CH3CH2I(ads) → CH3CHI(ads) + H(ads) on Ir(111) at a PF3 precoverage of 2.9 nm⁻², 1.03 nm² cell by harmonic transition-state theory on optB88-vdW//rev-vdW-DF2 (remark: the same calculation in rev-vdW-DF2 missed its lab check on clean surfaces' barriers; an adsorbed state may be short-lived; further bonds break past the saddle) → log10 of the site-normalized backward rate constant in s⁻¹ at unit coverages, 300 °C 5.8
surface step SiH3CH3(ads) → CH3(ads) + SiH3(ads) on Ni/Si-terminated NiSi(111) with a preadsorbed CH2CHCH2 coverage of 1.7 nm⁻², 1.16 nm² cell by harmonic transition-state theory on RPBE//rev-vdW-DF2 → log10 of the site-normalized backward rate constant in s⁻¹ at unit coverages, 300 °C -9.8, log₁₀ of the reaction probability per gas-surface collision at 300 °C, without blocking by the layer -17.9